According to rev-vdW-DF2, cleavage of SiH3Cl* into SiH3* + Cl* on a NbSi2(10-12) slab terminated by Si and pre-covered by 3.9 N(CH3)2 per nm² (1.53 nm² cell) (remark: this method missed its lab check on clean surfaces' barriers; the layer rearranges into a higher form than its reference, and a lower one may exist; only an estimate, as no saddle converged; it binds differently on the clean surface) has a ΔETS relative to the clean surface (gas-phase reference for both) of 0.66 eV.